DFT results

Compound; Symmetry; Case; Theory; Remark; Result
Sr2CoCuP2; P-6m2, No. 187; -; HSE06; doubtful: it includes the strain energy of another functional's geometry; E_form -0.77 eV atom⁻¹
In3Al2Sb5; R3m, No. 160; -; PBEsol; -; "calculated widest DOS gap near the Fermi level E_F 0.224 eV; calculated energy gap between occupied and unoccupied states 0.224 eV"
Hf2Co2Au; P4/mbm, No. 127; (100) face, 10.4 Å film; PBEsol; -; electronic DOS in a window of about ±0.2 eV centered on the Fermi energy 1.057 states/eV per atom
Pd2ZnSi2; C2/m, No. 12; -; LDA; -; electronic DOS in a window of about ±0.4 eV centered on the Fermi energy 0.309 states/eV per atom
W6Ag; R-3, No. 148; (10-10) face, 3.4 Å film; HISS; -; calculated E_g 0.00 eV
HgGaSbTe; R3m, No. 160; (11-20) face, 6.6 Å film; PBEsol; -; calculated minimum direct band gap 0.662 eV
RbLiCrO4; P31c, No. 159; F_{O} defect (5-fold site), 1 in 24; PBEsol; -; calculated widest DOS gap near the Fermi level E_F 2.761 eV
RuIr2Cu2Al4; I-4m2; -; r2SCAN; -; E_form -0.06 eV atom⁻¹
SrGe2As2; R-3m, No. 166; 2D sheet, 1 layer; rev-vdW-DF2; -; electron affinity χ 3.93 eV
MgCdHg3S5; R3m; (11-20) surface, 6.2 Å film; r2SCAN; -; electron affinity χ 4.25 eV
NbV2W9; Immm, No. 71; -; optB88-vdW; doubtful: it includes the strain energy of another functional's geometry; E_form -0.08 eV atom⁻¹
Mg2AgAlS4; I-42m, No. 121; (100) face, 8.5 Å film; HSE06; -; IP 6.91 eV
ZrPd4Al3; R-3m, No. 166; -; r2SCAN; -; "length of lattice vector a 4.317 Å; c lattice constant 23.16 Å"
Sr3ZrFe2O9; P-3m1; neutral Fe vacancy, 45-atom cell; PBEsol+DMFT; -; "largest paramagnetic-state d-shell local moment at long times 3.118 μ_B; maximum equal-time d-shell moment 3.356 μ_B"
CoPt5; Cmmm; (010) surface, 17.4 Å film; HSE06; -; calculated E_g 0.00 eV
RbKSc2As2O; I4mm; (100) surface, 8.7 Å film; SevenNet-l3i5 (machine-learned potential); -; E_surf 0.55 J/m²
WRu4Al3; I4/mmm, No. 139; (100) face, 10.6 Å film; HSE06; -; workfunction 4.79 eV
Sc3AsS2; C2/m; -; PBEsol; -; Θ_D (elastic) 481.9 K
ZnHfO3; R-3, No. 148; -; HSE06; -; E_form -2.77 eV atom⁻¹
IrRh2Co4; C2/m, No. 12; Pd_{Rh} defect, 1 in 10; PBEsol; -; substitution energy 0.19 eV
SrI2; Pbca, No. 61; Cl_{I} defect (3-fold site), 1 in 16; PET-OMat-S (machine-learned potential); -; substitution energy -1.07 eV
La4Y2C3Se3; C2/m; -; PBEsol; -; Θ_D (elastic) 335.1 K
Ru7Ir3; P-6m2; -; HSE06; -; K_0 377 GPa
FeIr2; C2/m; (001) surface, 12.1 Å film; HSE06; not the ground state; magnetization M 1.31 μB per atom